1. Ni<sub>8</sub>FeMg<sub>3</sub>O<sub>16</sub> (R3m): PBE+U mean atomic volume 10 Å^3/atom
2. zinc-blende Si<sub>0.5</sub>Ge<sub>0.5</sub> (F-43m): r2SCAN+SOC (remark: doubtful: it includes the strain energy of another functional's geometry) E<sub>form</sub> 0.0 eV per atom
3. W<sub>6</sub>Nb (C2/m), +1% biaxial strain parallel to (001): GFN1-xTB (tight binding) mean atomic volume 17 Å^3/atom
4. MoGeO4 (Cmmm): LDA calculated density 6.447 g/cm^3, mean nearest-neighbour distance 1.888 Å, a-axis lattice constant 6.437 Å, unit-cell parameter b 6.644 Å, unit-cell edge length c 2.801 Å, Mo-site bond length averaged over the 6 nearest neighbours 1.998 Å